Computed values

[r²SCAN+D3(BJ)] gallium monotelluride (GaTe) (R3m), freestanding sheet, 3 layers (remark: doubtful): electron affinity (EA) = 3.94 eV